| Formula | Space group | System | Functional | Remark | Surface energy σ [J/m2] |
|---|---|---|---|---|---|
| NbTi3C2N2 | R3m, No. 160 | (11-20) surface plane, 4.6-Å-thick slab | r2SCAN+rVV10 | doubtful: it includes the strain energy of another functional's geometry | 3.6 |